First-principles data

Formula	Symmetry	System	Functional	Remark	Result
HfTaS2Se2	-	hafnium-site antimony (SbHf) in a sheet, 1 out of 6	HSE06	doubtful: a missing or small moment may come from starting with too little spin, or none	calculated highest occupied to lowest unoccupied eigenvalue gap 0.000 eV
wolframite-type InVO4	#13	oxygen-site phosphorus (P_O) (2-fold site), 12.5% P doping	HSE06	-	calculated highest occupied to lowest unoccupied eigenvalue gap 1.360 eV; total spin magnetic moment of the cell 1 Bohr magnetons; largest on-site spin moment 1.007 Bohr magnetons
RaHN	#107	neutral hydrogen self-interstitial (H_i), simulation box of 24 atoms	DD-PBE0	-	calculated highest occupied to lowest unoccupied eigenvalue gap 1.134 eV; total spin magnetic moment of the cell 1 Bohr magnetons; largest on-site spin moment 0.227 Bohr magnetons
Ba3Mg2Cu2Sb4	#164	antimony-site bismuth (BiSb) (4-fold site), 1 out of 16	TM	-	calculated highest occupied to lowest unoccupied eigenvalue gap 0.175 eV
In6GaAs3Sb4	#1	arsenic-site phosphorus (PAs) (next to 1 Ga and 3 In), 1 out of 6	PBEsol	-	calculated highest occupied to lowest unoccupied eigenvalue gap 0.000 eV
In8N3P2As3	Pm	Se substituting for P (site 2 of 2), 1 in 4	PBEsol	-	calculated highest occupied to lowest unoccupied eigenvalue gap 0.000 eV
HfMoSb4	#8	neutral antimony self-interstitial (Sb_i), simulation box of 48 atoms	r²SCAN	-	calculated highest occupied to lowest unoccupied eigenvalue gap 0.000 eV
InGa5AlAs7	#160	-	PBEsol	-	calculated highest occupied to lowest unoccupied eigenvalue gap 0.131 eV
orthorhombic AgCNS	-	silver-site magnesium (MgAg), 1 out of 8	HSE06	-	calculated highest occupied to lowest unoccupied eigenvalue gap 1.230 eV; total spin magnetic moment of the cell 1 Bohr magnetons; largest on-site spin moment 0.122 Bohr magnetons
SrSe2	#15	neutral strontium self-interstitial (Sr_i), simulation box of 24 atoms	optB88-vdW	-	calculated highest occupied to lowest unoccupied eigenvalue gap 0.000 eV
Zn4S2SeTe	#156	neutral sulfur vacancy (VS) (site 1 of 2), simulation box of 32 atoms	HSE06	-	calculated highest occupied to lowest unoccupied eigenvalue gap 0.706 eV
MgC2	#136	magnesium-site iron (FeMg), 1 out of 16	LDA	-	calculated highest occupied to lowest unoccupied eigenvalue gap 0.071 eV
chalcopyrite CdSnAs2	-	cadmium-site tellurium (TeCd), 1 out of 8	HSEsol	-	calculated highest occupied to lowest unoccupied eigenvalue gap 0.173 eV
1T-TiS2	-	-	r2SCAN+SOC	-	calculated highest occupied to lowest unoccupied eigenvalue gap 0.082 eV
HfSn3S6Se2	Pm	neutral Sn vacancy (next to 2 S and 4 Se), 24-atom cell	optB86b-vdW	-	calculated highest occupied to lowest unoccupied eigenvalue gap 0.000 eV
LaBiTe	#129	tellurium-site iodine (ITe), 1 out of 8	LDA	-	calculated highest occupied to lowest unoccupied eigenvalue gap 0.000 eV
CdZn3Sn2O8	R-3m	neutral Zn-on-Sn antisite, 28-atom cell	HSE06	-	calculated highest occupied to lowest unoccupied eigenvalue gap 0.573 eV; total spin magnetic moment of the cell 2 Bohr magnetons; largest on-site spin moment 0.472 Bohr magnetons
α2-Ti3Al	-	aluminum-site iridium (IrAl), 1 out of 6	r²SCAN	-	calculated highest occupied to lowest unoccupied eigenvalue gap 0.000 eV
LaFeAl2O6	R3	-	optB88-vdW	not the ground state	calculated highest occupied to lowest unoccupied eigenvalue gap 0.802 eV
CsCaMnCl6	#5	chlorine-site selenium (SeCl) (site 1 of 3), 1 out of 18	GW (G0W0@r2SCAN)	-	calculated highest occupied to lowest unoccupied eigenvalue gap 1.711 eV
orthorhombic CuGeO3	-	-	SOGGA11	not the ground state	calculated highest occupied to lowest unoccupied eigenvalue gap 0.000 eV
In2AlPSb2	#8	aluminum-site gallium (GaAl) (next to 2 P and 2 Sb), 1 out of 6	PBEsol	-	calculated highest occupied to lowest unoccupied eigenvalue gap 0.039 eV
W3MoSSe7	#6	neutral tungsten vacancy (VW) (site 2 of 3), simulation box of 24 atoms	r2SCAN+rVV10	-	calculated highest occupied to lowest unoccupied eigenvalue gap 0.000 eV
CuInTe2	I-42d	-	PBEsol	-	calculated highest occupied to lowest unoccupied eigenvalue gap 0.028 eV